DFT results

When Vac_S^{0} (site 6 of 8) in trigonal NbWV2S8 (P3m1, no. 156) (supercell size: 36 atoms, reference: pure elements) is calculated with HSE06+D3(BJ) (remark: doubtful: it includes the strain energy of another functional's geometry), the formation energy E_f is 1.91 eV. We ran RS-DDH on Se substituting for Te (next to 1 Cd and 3 Mg) in Mg3Cd3S4Te2 (P3m1) (1 in 8) and found that its theoretical largest energy gap near the Fermi level is 1.197 eV and its theoretical gap between the highest occupied and lowest unoccupied levels is 1.197 eV. When rhombohedral Ag2MnSnBr6 (R-3, no. 148) is calculated with PBEsol+SOC, the magnetic moment is 0.50 Bohr magnetons per atom. When trigonal Ti3TaIn2C2 (P3m1, no. 156) is calculated with DFT (PBEsol), the elastic tensor component C33 is 268.3 GPa, the elastic tensor component C44 is 102.8 GPa, the Voigt-Reuss-Hill Poisson ratio ν_VRH is 0.217, the longitudinal sound velocity v_l (polycrystalline) is 6.013 km/s, the transverse elastic wave velocity in the polycrystal is 3.614 km/s and the θ_D from the mean sound velocity is 485.1 K. When a neutral Ba interstitial in Na16Ba6N (Im-3m) (46-atom cell) is calculated with DFT (LDA), the electronic density of states near the Fermi level (within about 0.4 eV) is 0.770 states/eV per atom. When orthorhombic AlB2PAs2 (Imm2, no. 44) is calculated with DFT (LDA), the m_h* (harmonic average over directions) is 0.263 mₑ. When Mn_Si in L12 Ni3Si (sublattice concentration 1/8) is calculated with DFT (r2SCAN), the substitution energy is 1.34 eV. When Sb_As in monoclinic Tl2CuAsO4 (P21, no. 4) (sublattice concentration 1/4) is calculated with hybrid DFT (HSE06) (remark: doubtful: two programs disagree under PBEsol), the substitution energy is 1.20 eV. When a (110) film of BaCd (about 9 Å thick) is calculated with DFT (r2SCAN), the electronic density of states near the Fermi level (within about 0.2 eV) is 0.931 states/eV per atom. We ran DFT (r2SCAN) on monoclinic Al3Ga5C6 (Pm, no. 6) and found that its crystal density is 4.971 g cm⁻³, its lattice parameter b is 3.365 Å, its β (conventional cell) is 102.8 deg and its mean Al–neighbor distance (4 nearest neighbors) is 2.060 Å. We ran hybrid DFT (HSE06) on Zr_Y (next to 2 Au and 4 Se) in tetragonal Y5AuSe4 (I4/m, no. 87) (sublattice concentration 1/20) and found that its electronic density of states near the Fermi level (within about 0.4 eV) is 0.315 states/eV per atom. We ran DFT (r2SCAN) on Al_B in tetragonal Sc2Rh4Cu2B (I4/mmm, no. 139) (sublattice concentration 1/4) and found that its substitution energy is 1.57 eV. We ran MS-B86bl on Ga_Au in trigonal In2Au2Sn (P-3m1, no. 164) (sublattice concentration 1/12) and found that its electronic density of states near the Fermi level (within about 0.4 eV) is 0.411 states/eV per atom. When the tetragonal Hf3Pd5(110) surface (P4/mmm, no. 123) (7.2 Å slab) is calculated with r²SCAN+D3(BJ)-ATM, the WF is 4.20 eV. We ran DFT (PBEsol) on LaYAl2 (P4/mmm) (remark: without LO-TO splitting) and found that its highest optical phonon frequency at Γ is 222 cm-1. When an atomically thin sheet of Sc2As2STe5 is calculated with DFT (PBEsol) (remark: doubtful), the ionisation energy is 4.80 eV. We ran DFT (r2SCAN) on the (010) surface of CsPdBr3 (C2/m) (16.1 Å film) and found that its theoretical direct band gap is 1.580 eV. We ran DFT (r2SCAN) on hexagonal CaNiSi2 (P63/mmc, no. 194) and found that its V/N is 17.2 Å³ per atom. We ran v2-sregTM on a (11-20)-oriented slab of IrRhZn4Si2 (≈8 Å thick, Ir → Pt substitution at the outermost Ir sites) and found that its electronic density of states near the Fermi level (within about 0.2 eV) is 0.201 states/eV per atom. When the tetragonal Hf2RuZn(110) surface (P4/mmm, no. 123) (11.4 Å slab) is calculated with r²SCAN+SOC, the WF is 4.33 eV. We ran PBEsol+DMFT on tetragonal Ti2TaSn (P4/mmm, no. 123) and found that its largest lasting magnetic moment of any d shell in the paramagnetic regime is 0.099 μ_B, its instantaneous d-shell moment (maximum over sites) is 1.638 μ_B and its mass enhancement m*/m is 1.121. We ran r²SCAN+SOC on B_i^{0} in orthorhombic La2RhGe (Amm2, no. 38) (cell size N_atoms = 24) and found that its electronic density of states near the Fermi level (within about 0.4 eV) is 0.674 states/eV per atom. We ran DFT (r2SCAN) on trigonal Hf3Zr3IrSb2 (P31m, no. 157) and found that its cell parameter a is 7.818 Å and its unit-cell edge length c is 3.657 Å. When Vac_Hf^{0} (site 1 of 2) in trigonal VHfTaC3 (P3m1, no. 156) (supercell size: 48 atoms, reference: pure elements) is calculated with hybrid DFT (HSE06) (remark: doubtful: it includes the strain energy of another functional's geometry), the formation energy E_f is 6.29 eV. We ran hybrid DFT (HSE06) on tetragonal Hf2Zr2Ir2CoNi (P-4m2, no. 115) and found that its electronic density of states near the Fermi level (within about 0.4 eV) is 0.510 states/eV per atom, its near-E_F spin polarization is 7.95 %, its maximum site-projected spin moment is 1.916 μ_B and its E_mix (ref. HfZrIrCo and HfZrIrNi, both F-43m) is 3.249 meV per atom. When the rhombohedral MgYPd4Sn2(10-10) surface (R-3m, no. 166) (5.3 Å slab) is calculated with hybrid DFT (HSE06), the theoretical energy gap is 0.00 eV. We ran DFT (r2SCAN) on Mo substituting for Fe (site 1 of 2) in MnFe4Ni15 (P4/mmm) (12.5% Mo) and found that its electronic density of states near the Fermi level (within about 0.4 eV) is 0.607 states/eV per atom, its near-E_F spin polarization is -38.67 %, its cell spin magnetic moment is 49.46 μ_B and its maximum site-projected spin moment is 3.730 μ_B. When As_N (site 2 of 2) in wurtzite-derived BeSiN2 (sublattice concentration 1/32) is calculated with DFT (LDA) (remark: doubtful: it includes the strain energy of another functional's geometry), the substitution energy is 6.97 eV. We ran hybrid DFT (HSE06) on AgCdGaTe3 (Cm) and found that its theoretical largest energy gap near the Fermi level is 0.704 eV and its theoretical gap between the highest occupied and lowest unoccupied levels is 0.704 eV. When a (110) film of Nb5Pd4As4 (about 7 Å thick) is calculated with OFR2, the WF is 4.11 eV. We ran DFT (r2SCAN) on In substituting for Ti in geikielite (MgTiO3) (R-3) (1 in 8) and found that its cell parameter a is 5.090 Å, its unit-cell edge length c is 13.94 Å, its average of the 6 shortest interatomic distances from the doping site is 2.144 Å and its ΔV_atom/V_atom is 1.916 %. When O_S (site 1 of 2) in orthorhombic AsS (P212121, no. 19) (sublattice concentration 1/16) is calculated with HSE06+D3(BJ) (remark: doubtful: it includes the strain energy of another functional's geometry), the substitution energy is -1.15 eV.